DFT results

Crystal  Space group  Case  Method  Lowest optical phonon frequency at Γ (imaginary shown as negative) [cm-1]
TiSnS3Se  P3m1  -  MACE-MPA-0+D3(BJ) (machine-learned potential)  29.12
Ba2NbTiO6  P4/mmm  -  MACE-MPA-0 (machine-learned potential)  -99.04
NbWO5  Amm2  -  SevenNet-l3i5 (machine-learned potential)  -96.26
HfZr2NbO8  P-4m2  -  MACE-MPA-0 (machine-learned potential)  -70.97
ordered CdS0.5Se0.5  P3m1  -  DFT (PBE)  38.29
PtNiCu2  C2/m  at 3 GPa  PET-OMat-S (machine-learned potential)  108.8
Al2SeS  P-6m2  -  r2SCAN+rVV10  25.93
NbAl5  P-3m1  -  PET-MAD-S 1.6 (machine-learned potential)  17.53